According to rev-vdW-DF2, the band of the antisymmetric Ge-H stretch of GeH2 bonded to Ge and Si (one mode per cell) at the reacting site after the step Ge2H6(g) → Ge2H5* + H* (at the two atoms of one dimer (bare Si and bare Si)) on Si(001)-(2×1) surface terminated with hydrogen except at the reaction site (2.4 nm² supercell) (remark: not checked against measurements; the product may have lower forms) has an IR intensity per cell from the dynamic dipole normal to the surface of 19 km/mol. According to PBEsol, the band of the antisymmetric C-H stretch of CH3 bonded to N (the 2nd highest in wavenumber of 3 such; 4 modes per cell) at the reacting site after the step N-H* + Hf(NMe2)4 → N-Hf(NMe2)3* + HNMe2 on β-Si3N4(10-10) (NH2: 4.5 nm⁻², NH: 4.5 nm⁻²) (1.3 nm² supercell) (remark: not checked against measurements; the product may have lower forms) has an IR intensity per cell from the dynamic dipole normal to the surface of 24 km/mol. At the rev-vdW-DF2 level, the band of the C-C stretch of CH bonded to two C and Hf (mixed with the bend of CH bonded to two C and Hf; C-C stretch of CH3 bonded to C; the highest in wavenumber of 3 such; 2 modes per cell) at the reacting site after the step O-H* + Hf(MeCp)2Me(OMe) → O-Hf(MeCp)2(OMe)* + CH4 on SiO2(101) (α-cristobalite, 4.9 single silanols/nm²) (1.6 nm² supercell) (remark: not checked against measurements; the product may have lower forms) shows an IR intensity per cell from the dynamic dipole normal to the surface of 1.3 km/mol. According to PBEsol, the band of the bend of OH bonded to two Zn (the lower in wavenumber of 2 such; one mode per cell) at the reacting site before the step O-H* + Si(OEt)4 → O-Si(OEt)3* + EtOH on amorphous InGaZnO4 with 6.9 OH per nm² (1.2 nm² cell) (remark: not checked against measurements; one small patch, and a learned potential made the glass; less sure, as it couples to atoms that were held) has an IR intensity per cell from the dynamic dipole normal to the surface of 18 km/mol. At the rev-vdW-DF2 level, the band of the rock of CH3 bonded to N (mixed with the antisymmetric N-C stretch of CH3 bonded to N; the 2nd highest in wavenumber of 3 such; 6 modes per cell) at the reacting site after the step Ti(NMe2)4 → Ti(NMe2)3* + NMe2* on clean Ir(111) surface (1.0 nm² supercell) (remark: not checked against measurements; the product may have lower forms) shows an IR intensity per cell from the dynamic dipole normal to the surface of 0.4 km/mol. According to rev-vdW-DF2, the band of the Si-O stretch of O bonded to two Hf and Si (mixed with the skeletal bend at Si bonded to three C and O; one mode per cell) at the reacting site after the step SiMe3Cl → SiMe3* + Cl* on HfO2(-111) (monoclinic, clean surface) (1.3 nm² supercell) (remark: not checked against measurements; the product may have lower forms) has an IR intensity per cell from the dynamic dipole normal to the surface of 100 km/mol. At the HSE06-D3(BJ) level, the band of the symmetric Si-C stretch of CH3 bonded to Si (mixed with the Si-C stretch of CH3 bonded to Mg and Si; one mode per cell) at the reacting site after the step SiMe3(NMe2) → SiMe3* + NMe2* on uncovered MgO(100) (1.4 nm² supercell) (remark: not checked against measurements; the product may have lower forms) shows an IR intensity per cell from the dynamic dipole normal to the surface of 0.7 km/mol. According to r2SCAN+rVV10, the band of the W-F stretch of F bonded to W (one mode per cell) at the reacting site before the step WF5* → WF4* + F* (earlier: WF6 dissociates at its bond to F) on bare Mo(110) (1.1 nm² cell) (remark: not checked against measurements) has an IR intensity per cell from the dynamic dipole normal to the surface of 110 km/mol.